DFT results

At the transition-state theory on optB88-vdW//r2SCAN+rVV10 level, the reaction O-H* + Ru(tmm)(CO)3 → O-Ru(CO)3(tmm·H)* (Ru(tmm)(CO)3 = tricarbonyl(trimethylenemethane)ruthenium) at a full inhibitor layer of butyl(dimethylamino)dimethylsilane (bound by SiMe2(nBu)(NMe2) + H* → SiC6H15* + C2H7N; 2.1 per nm²), less one molecule per cell, on a-SiO2 (4.1 OH/nm²) (1.45 nm² surface unit cell, gas-phase pressure of 10 Pa) (remark: not checked against measurements; from a constrained structure, not a true saddle; one patch of a glass that a learned potential made; the slab has a lower form; with estimated vibrations) shows a kB T² d ln k/dT for the reaction from the adsorbed state at 250 °C of 1.13 eV, a lg(k/s⁻¹) for the reaction starting from the adsorbed state, 250 °C of 1.0, a log10 of the rate constant of the reverse reaction in s⁻¹ at 250 °C of 2.0 and a log10(r_fwd / s⁻¹) per site at 250 °C, reverse reaction neglected of -5.0. According to transition-state theory on r2SCAN+rVV10, the reaction [C5H7O2]* + Hf(NMe2)4 → NMe2* + [C5H7O2]Hf(NMe2)3 (Hf(NMe2)4 = tetrakis(dimethylamido)hafnium) at a full inhibitor layer of acetylacetone (enol) (bound by Hacac + NH2* → C5H7O2* + NH3; 3.4 per nm²) on amorphous Si3N4 with surface densities of 4.3 NH2 and 4.3 NH per nm² (1.16 nm² surface unit cell, gas-phase pressure of 10 Pa) (remark: not checked against measurements; from a constrained structure, not a true saddle; its edge-sharing tetrahedra may be unusually reactive; one patch of a glass that a learned potential made; other bonds change too; the slab has a lower form; with estimated vibrations) has a kB T² d ln k/dT for the reaction from the adsorbed state at 250 °C of 5.60 eV, a log10 of the prefactor of the reaction from the adsorbed state in s⁻¹ at 250 °C of 13.1, a lg(k/s⁻¹) for the reaction starting from the adsorbed state, 250 °C of -40.8 and a log10 of the reactive sticking coefficient at 250 °C of -55.0.